PBE+D3 run on Sn6C5 in C2/m, #12 finished: cell volume per atom = 16 Å3/atom
r²SCAN run on Co2CaSi4O12 in C2, #5 finished: cell volume per atom = 11 Å3/atom
MACE-MPA-0 (machine-learned potential) run on Mo3NbN4 in P-6m2, #187, P-6m2 chemical order, 12% hetero-pairs finished: cell volume per atom = 10 Å3/atom
GGA-PBE run on WHfO5 in Pmn2_1, #31, ε_[100] = -1.2%, uniaxial finished: cell volume per atom = 14 Å3/atom